DFT results

K3ZnF6 (space group P2_1/c, monoclinic); DFT-r2SCAN; net magnetic moment μ: 0.10 μ_B/atom
Cs3Tl2NpCl9 (space group P-3m1, trigonal); r2SCAN+rVV10; net magnetic moment μ: 0.00 μ_B/atom
Pd2VSe6 (space group C2/m, monoclinic); r2SCAN+rVV10; net magnetic moment μ: 0.18 μ_B/atom
LiAgPuO4 (space group Imma); DFT-r2SCAN; net magnetic moment μ: 0.00 μ_B/atom
Ca2GaBiSb (space group Pmmn, orthorhombic); r2SCAN+rVV10; net magnetic moment μ: 0.00 μ_B/atom
Ni2Pd2Pt (space group Immm, orthorhombic); DFT-r2SCAN; net magnetic moment μ: 0.56 μ_B/atom
BaLaSi2 (space group Amm2, orthorhombic); DFT-r2SCAN; net magnetic moment μ: 0.00 μ_B/atom
KBeVTe3 (space group P2_1/m, monoclinic); r2SCAN+rVV10; net magnetic moment μ: 0.33 μ_B/atom